bare Ru(0001), reaction AlMe3 → AlMe2* + Me* (AlMe3 = trimethylaluminium) at a full inhibitor layer of butanethiol (bound by BuSH → C4H9S* + ½ H2; 5.7 per nm²), 1.57 nm² cell / rev-vdW-DF2//r2SCAN+rVV10 (remark: not checked against measurements; the inhibitors move aside, over an unknown barrier; the top may be a constrained point on the way into the layer) / transition-state energy (relative to the separated reactants): 1.71 eV
Ni adatom on Al/Ni-terminated D513 Ni2Al3(11-20), non-reconstructed surface / PBEsol + transition-state theory with r2SCAN vibrations (remark: the same calculation in r2SCAN missed its lab check on pure metals' adatoms; this ideal face wouldn't be stable in equilibrium) / log10 of the defect's own diffusion coefficient in cm²/s at 300 °C (along [001]): -23.2 / log10 of the surface mass-transport diffusivity δD in cm³/s at 100 °C (along [001], stoichiometric crystal): -47.1 / log10 of the surface mass-transport diffusivity δD in cm³/s at 300 °C (along [001], stoichiometric crystal): -33.9 / log10 of the surface mass-transport diffusivity δD in cm³/s at 400 °C (along [001], stoichiometric crystal): -30.3
zinc-blende GaAs, vacancy–copper complex (V_As–Cu_Ga), minimum-energy configuration at every charge state / HSE06 / relaxation volume (charge -1, Fermi level at the valence band top): -14.2 Å³ / relaxation volume (charge -1, Fermi level at the conduction band bottom): -32.9 Å³ / slope of the formation energy with tensile biaxial strain in the (001) plane (charge -1, Fermi level at the valence band top, minimum over orientations): 43 meV/% / slope of the formation energy with tensile biaxial strain in the (001) plane (charge -1, Fermi level at the valence band top, maximum over orientations): 134 meV/% / slope of the formation energy with tensile strain under uniaxial stress along [110] (charge -1, Fermi level at the valence band top, minimum over orientations): 9 meV/% / slope of the formation energy with tensile strain under uniaxial stress along [110] (charge -1, Fermi level at the valence band top, maximum over orientations): 110 meV/%
wurtzite GaN, V_Ga-mediated Si_Ga diffusion, path: the lowest for long-range travel within one plane, charge -2 / PBEsol (remark: a rival form or path lies close; not checked against measurements) / migration volume (positive if pressure raises the barrier): -4.7 Å³ / slope of the migration barrier with tensile biaxial strain in the (001) plane: 62 meV/% / slope of the migration barrier with tensile strain under uniaxial stress along [100] (minimum over orientations): -27 meV/% / slope of the migration barrier with tensile strain under uniaxial stress along [100] (maximum over orientations): 117 meV/%
Y3Al5O12 garnet, interstitial copper atom / DD-RSH-CAM / distance from the Cu atom to its nearest neighbour, O (charge +3): 1.84 Å / distance from the Cu atom to its nearest neighbour, O (charge +2): 1.82 Å / distance from the Cu atom to its nearest neighbour, O (charge +1): 1.78 Å / distance from the Cu atom to its nearest neighbour, O (charge -1): 2.01 Å
Co_Si at the (112)[1-10] STGB in C11b MoSi2, segregant areal density 1.22 nm^-2 / PBEsol + Landauer transport (remark: the same calculation in r2SCAN missed its lab check on pure metals' clean boundaries; what a magnetic solute adds depends strongly on the functional; the functionals differ on the solute's moment; may not be converged; sensitive to the cell, as the crystal has few channels) / specific resistance added to the clean boundary's: 21.3 fΩ m² / specific resistance: 35.0 fΩ m² / mean electron reflection probability: 83.5 % / Landauer conductance per area: 0.02383 ×10¹⁵ S/m²
solid Ga(PMe3)ClH2, molecular solid, space group P21, 2 formula units in the primitive cell / rev-vdW-DF2 (remark: this method missed its lab check on differences between like compounds; melting and decomposition are ignored; this method overstates metal-organics' vapor pressures, on average over tenfold; this functional's sublimation energies depend on the pseudopotentials) / log10 of the vapor pressure in Pa (25 °C): -0.5 / log10 of the vapor pressure in Pa (75 °C): 1.8 / log10 of the vapor pressure in Pa (125 °C): 3.4 / sublimation temperature at a vapor pressure of 1 Torr: 358 K
free-standing GaSe monolayer with Cd at the Ga site / dielectric-dependent range-separated hybrid r2SCAN (remark: such values missed their lab check) / transition level above valence band (+1/0): 0.74 eV / transition level below conduction band (+1/0): 3.00 eV / transition level relative to the vacuum level (+1/0): -6.05 eV / transition level above valence band (0/-1): 1.49 eV / transition level below conduction band (0/-1): 2.25 eV / transition level relative to the vacuum level (0/-1): -5.30 eV